Simulation summary

Formula & Symmetry & System & Theory & Remark & Result \\
\hline
4H-silicon carbide & - & complex of a missing silicon atom and the fluorine interstitial (v(Si)–F(i)), 4H polytype, charge -2, spin 1/2, on the quasi-cubic site of Si, about Cs symmetry, nucleus: C with 3 Si at 1.82 to 1.83 Å, with the most spin & r2SCAN on HSE06 geometries & in a test radical the isotropic part was over 25% off the all-electron value & isotropic HFCC for ¹³C 137 MHz; dipolar part of the ¹³C hyperfine interaction, (A∥ − A_iso)/2 60.5 MHz \\
carbon & Fd-3m, no. 227 & oxygen–vacancy pair (O(C)–v(C)), charge -2, spin 1, about Cs symmetry, nucleus: C with 4 C at 1.53 to 1.55 Å, 2.43 Å from the atom with the most spin & PBEsol on HSE06 geometries & - & isotropic HFCC for ¹³C 12.4 MHz; dipolar part of the ¹³C hyperfine interaction, (A∥ − A_iso)/2 1.73 MHz; atomic spin population (Voronoi partitioning) 0.026 electrons \\
beta-silicon nitride & P63/m, no. 176 & complex of a carbon dopant on a silicon site and an oxygen dopant on a nitrogen site (C(Si)–O(N)), charge -2, spin 1/2, on the N site with 3 Si at a mean 1.74 Å, about C1 symmetry, nucleus: C with 2 N at 1.45 to 1.46 Å and 1 Si at 1.95 Å, part of the defect and with the most spin & PBEsol on HSE06 geometries & - & isotropic HFCC for ¹³C 133 MHz; dipolar part of the ¹³C hyperfine interaction, (A∥ − A_iso)/2 68.5 MHz; atomic spin population (Voronoi partitioning) 0.626 electrons \\
sinoite (disilicon dinitride oxide) & - & complex of a carbon dopant on a nitrogen site and the hydrogen interstitial (C(N)–H(i)), charge -1, spin 1/2, about C1 symmetry, nucleus: C with 1 H at 1.76 Å and 3 Si at 1.77 to 1.78 Å, part of the defect, 1.76 Å from the atom with the most spin & DD-PBE0 on HSE06 geometries & this charge is never the stable one & isotropic HFCC for ¹³C 60.4 MHz; dipolar part of the ¹³C hyperfine interaction, (A∥ − A_iso)/2 33.0 MHz; atomic spin population (Voronoi partitioning) 0.360 electrons \\
zinc-blende GaAs & F-43m & interstitial C, charge 0, spin 1, about Cs symmetry, nucleus: C with 1 As at 1.84 Å and 2 Ga at 1.97 Å, part of the defect and with the most spin & DD-PBE0 on HSE06 geometries & - & isotropic HFCC for ¹³C 34.4 MHz; dipolar part of the ¹³C hyperfine interaction, (A∥ − A_iso)/2 27.3 MHz; atomic spin population (Voronoi partitioning) 0.743 electrons \\
monoclinic HfO2 & P21/c & C on O's site next to C on O's site, charge +1, spin 1/2, on the O site with 3 Hf at a mean 2.08 Å and the O site with 3 Hf at a mean 2.08 Å, about C1 symmetry, nucleus: C with 1 C at 1.30 Å and 3 Hf at 2.29 to 2.62 Å, part of the defect and with the most spin & DD-PBE0 on HSE06 geometries & - & isotropic HFCC for ¹³C 0.81 MHz; dipolar part of the ¹³C hyperfine interaction, (A∥ − A_iso)/2 22.2 MHz; atomic spin population (Voronoi partitioning) 0.271 electrons \\
monoclinic zirconia & P21/c, no. 14 & complex of a carbon dopant on an oxygen site and a missing oxygen atom (C(O)–v(O)), charge +1, spin 1/2, on the O site with 4 Zr at a mean 2.21 Å and the O site with 3 Zr at a mean 2.09 Å, about C1 symmetry, nucleus: C with 4 Zr at 2.14 to 2.39 Å, part of the defect and with the most spin & r2SCAN on HSE06 geometries & this charge is never the stable one; in a test radical the isotropic part was over 25% off the all-electron value & isotropic HFCC for ¹³C 79.0 MHz; dipolar part of the ¹³C hyperfine interaction, (A∥ − A_iso)/2 58.8 MHz \\
β-gallium oxide & C2/m, no. 12 & complex of a carbon dopant on an oxygen site and the hydrogen interstitial (C(O)–H(i)), charge 0, spin 1/2, on the O site with 3 Ga at a mean 1.91 Å, about Cs symmetry, nucleus: C with 1 H at 1.08 Å and 3 Ga at 1.91 to 2.09 Å, part of the defect and with the most spin & PBEsol on HSE06 geometries & this charge is never the stable one & isotropic HFCC for ¹³C 42.8 MHz; dipolar part of the ¹³C hyperfine interaction, (A∥ − A_iso)/2 54.0 MHz; atomic spin population (Voronoi partitioning) 0.553 electrons \\
corundum (alumina) & - & complex of a carbon dopant on an aluminum site and interstitial oxygen (C(Al)–O(i)), charge 0, spin 1/2, about C1 symmetry, nucleus: C with 3 O at 1.20 to 1.35 Å, part of the defect, 2.43 Å from the atom with the most spin & r2SCAN on HSE06 geometries & this charge is never the stable one; in a test radical the isotropic part was over 25% off the all-electron value & isotropic HFCC for ¹³C 4.45 MHz; dipolar part of the ¹³C hyperfine interaction, (A∥ − A_iso)/2 8.19 MHz \\